Simulation summary

Q: What does ωB97M-V//r2SCAN+rVV10 give for the reaction Ti(CH3)2* + 2 F* → Ti vacancy + TiF2(CH3)2(g) at a top Ti atom (originally bonded to 4 O and 2 F) on fluorinated anatase TiO2(101), with 10.3 F per nm² (1.16 nm² cell) (remark: not checked against measurements; a state may be metastable)?
A: The energy required for desorption of the etch product is 3.40 eV.

Task: estimate the rev-vdW-DF2//r2SCAN+rVV10 result for the reaction Hf(TMEDA)* + 4 Cl* → Hf vacancy + HfCl4(TMEDA)(g) (TMEDA = tetramethylethylenediamine) at a top Hf atom (originally bonded to 4 O and 3 Cl) on surface-chlorinated monoclinic HfO2(-111) (Cl coverage: 9.2 atoms/nm²) (1.31 nm² cell) (remark: not checked against measurements; includes the strain of a crowded layer; may include a rearrangement of the surface).
Answer: energy required for desorption of the etch product 1.30 eV

Q: What does ωB97M-V//r2SCAN+rVV10 give for the reaction La(CH3COO)* + 2 F* → La vacancy + LaF2(CH3COO)(g) at a top La atom (originally bonded to 9 F) on LaF3(0001) surface (1.33 nm² cell) (remark: not checked against measurements)?
A: The energy required for desorption of the etch product is 6.36 eV.

Task: estimate the r2SCAN+rVV10 result for the reaction Ga(hfac)2* + F* → Ga vacancy + GaF(hfac)2(g) at a top Ga atom (originally bonded to 6 F) on sixfold-coordinated site on GaF3(01-12) (2.01 nm² cell) (remark: not checked against measurements; a state may be metastable).
Answer: energy required for desorption of the etch product 4.65 eV